{"compound": "bare NiSi(010), in the setting Pnma, whose b is the shortest axis", "system": "O atom (bonded to C, and to Si of the surface; O-C 1.36 Å, O-surface Si 1.71 Å) of intact adsorbed Mo(CO)6, coverage 0.89 per nm²", "method": "PBEsol ΔSCF on r2SCAN+rVV10 geometries", "remark": "its lab check passed, but had no case like this; the thin slab distorts; the surface is metastable, as it has a lower form; at best metastable, as a reacted form is lower; a bond of the surface opens", "O 1s binding energy (referenced to the Fermi level, calibrated to one measured line) [eV]": 531.57}
{"compound": "α-cristobalite SiO2(101) with 4.9 single silanols per nm²", "system": "surface O atom (bonded to H and Si, and to Al of the adsorbate; donating an H bond to O; 0.1 Å below the adsorbate-free surface's top heavy atom) beside the adsorbed product of the step O-SiMe3* + AlMe3 → O-AlMe2* + SiMe4 (earlier: SiMe3(NMe2) binds at O-H and loses NMe2 as HNMe2), coverage 0.61 per nm²", "method": "HSE06 ΔSCF on r2SCAN+rVV10 geometries", "remark": "its lab check passed, but had no case like this; the product may have lower forms", "O 1s core-level binding energy (CLBE, from the surface's pre-adsorption vacuum level, aligned to one measured peak) [eV]": 539.75, "O 1s relative binding energy (substrate line set to zero) [eV]": 1.80}
{"compound": "Si0.5Ge0.5(100)-(2×1), with one H on each dimer atom", "system": "O atom (in C2H5O; bonded to C, and to Si of the surface) of reacted MeCHO (turned into C2H5O (with H from the slab, on Si)), coverage 0.82 per nm²", "method": "HSE06 ΔSCF on r2SCAN+rVV10 geometries", "remark": "one random arrangement of the alloy; other products may be lower", "O 1s core-level binding energy (CLBE, from the surface's pre-adsorption vacuum level, aligned to one measured peak) [eV]": 536.15}
{"compound": "amorphous InGaZnO4 with 6.9 OH per nm²", "system": "O atom (in MoO2; bonded to Mo; accepting an H bond from O; one of 2 alike) of the adsorbed product of the step O-H* + O-MoO2Cl* → (O)2MoO2* + HCl (earlier: MoO2Cl2 binds at O-H and loses Cl as HCl), coverage 0.86 per nm²", "method": "PBEsol ΔSCF on r2SCAN+rVV10 geometries", "remark": "its lab check passed, but had no case like this; one small patch, and a learned potential made the glass; the surface is metastable, as it has a lower form; the product may have lower forms", "O 1s core-level binding energy (CLBE, from the surface's pre-adsorption vacuum level, aligned to one measured peak) [eV]": 535.34, "O 1s relative binding energy (substrate line set to zero) [eV]": 0.70}
{"compound": "hydroxylated monoclinic HfO2(-111), with 2.3 terminal OH and 2.3 bridging OH per nm²", "system": "O atom (bonded to C, and to Hf of the surface) of intact adsorbed hexafluoroacetylacetone (enol), coverage 0.76 per nm²", "method": "PBEsol ΔSCF on r2SCAN+rVV10 geometries", "remark": "its lab check passed, but had no case like this; at best metastable, as a reacted form is lower; a bond of the surface opens", "O 1s core-level binding energy (CLBE, from the surface's pre-adsorption vacuum level, aligned to one measured peak) [eV]": 536.83, "O 1s relative binding energy (substrate line set to zero) [eV]": 1.48}
{"compound": "a-Al2O3 with OH coverage of 7.2 nm⁻²", "system": "O atom (in a molecule with no bond to the surface; bonded to C; accepting an H bond from O) of intact adsorbed CF3COOH, coverage 0.90 per nm²", "method": "r2SCAN ΔSCF on r2SCAN+rVV10 geometries", "remark": "its lab check passed, but had no case like this; one small patch, and a learned potential made the glass; the surface is metastable, as it has a lower form; at best metastable, as a reacted form is lower", "O 1s core-level binding energy (CLBE, from the surface's pre-adsorption vacuum level, aligned to one measured peak) [eV]": 537.76, "O 1s relative binding energy (substrate line set to zero) [eV]": 1.73, "O 1s XPS shift due to initial-state effects, measured from the substrate's own peak [eV]": 1.27, "final-state term of ΔEB(O 1s) relative to the substrate peak [eV]": 0.46}
{"compound": "adsorbate-free cubic-phase TaN(100) with structural distortion", "system": "O atom (bonded to C, and to Ta of the surface) of intact adsorbed acetic acid, coverage 0.65 per nm²", "method": "RPBE ΔSCF on r2SCAN+rVV10 geometries", "remark": "its lab check passed, but had no case like this; the thin slab distorts; the surface is metastable, as it has a lower form; the slab is probably too thin, so it may be 0.4 eV off; at best metastable, as a reacted form is lower", "O 1s binding energy (referenced to the Fermi level, calibrated to one measured line) [eV]": 531.77}
{"compound": "Ru(0001), with a quarter layer of O in hcp hollows (2×2)", "system": "O atom (in C7H5O2Ru; bonded to C, and to Ru of the surface; one of 2 alike) of reacted RuCpEt(CO)2 (split into C7H5O2Ru (on Ru) and C2H5 (on Ru)), coverage 0.99 per nm²", "method": "PBEsol ΔSCF on r2SCAN+rVV10 geometries", "remark": "its lab check passed, but had no case like this; other products may be lower", "O 1s binding energy (referenced to the Fermi level, calibrated to one measured line) [eV]": 531.28}
{"compound": "bare RuAl(110)", "system": "O atom (in C2CoNO3; bonded to C, and to Ru of the surface) of reacted Co(CO)3(NO) (split into C2CoNO3 (on Al and Ru) and CO (on Ru)), coverage 1.00 per nm²", "method": "r2SCAN ΔSCF on r2SCAN+rVV10 geometries", "remark": "its lab check passed, but had no case like this; other products may be lower", "O 1s binding energy (referenced to the Fermi level, calibrated to one measured line) [eV]": 530.87}
{"compound": "clean (100) surface of silicon with p(2×2) ordering of buckled dimers", "system": "O atom (bonded to C and Ti, and to Si of the surface; one of 2 alike) of intact adsorbed Ti(OMe)4, coverage 0.85 per nm²", "method": "PBEsol ΔSCF on r2SCAN+rVV10 geometries", "remark": "its lab check passed, but had no case like this", "O 1s core-level binding energy (CLBE, from the surface's pre-adsorption vacuum level, aligned to one measured peak) [eV]": 537.94}
{"compound": "bare Ir(111)", "system": "O atom (bonded to 3 Ir of the surface) of reacted RuO4 (split into O3Ru (on Ir) and O (on Ir)), coverage 0.98 per nm²", "method": "PBEsol ΔSCF on r2SCAN+rVV10 geometries", "remark": "its lab check passed, but had no case like this; other products may be lower", "O 1s binding energy (referenced to the Fermi level, calibrated to one measured line) [eV]": 530.53}
{"compound": "clean CoSi2(111) surface with Si–Co–Si trilayer termination", "system": "O atom (in C4CoO4; bonded to C; O-C 1.15 Å; one of 6 alike) of reacted Co2(CO)8 (split into 2 × C4CoO4 (on Co and Si)), coverage 0.91 per nm²", "method": "RPBE ΔSCF on r2SCAN+rVV10 geometries", "remark": "its lab check passed, but had no case like this; other products may be lower", "O 1s binding energy (referenced to the Fermi level, calibrated to one measured line) [eV]": 532.55}